Computed values

| formula | method | distance to the nearest Cu atom (at the easiest hop's saddle) [Å] | height above the clean surface's outermost atom (at the easiest hop's saddle) [Å] | Bader charge (at the easiest hop's saddle) [e] | magnitude of its Hirshfeld spin moment (at the easiest hop's saddle) [μB] |
|---|---|---|---|---|---|
| isolated Co(ads) on biaxially strained Cu(111) (ε = −3%, compressive) | r2SCAN+rVV10 | 2.34 | 1.85 | 0.25 | 2.11 |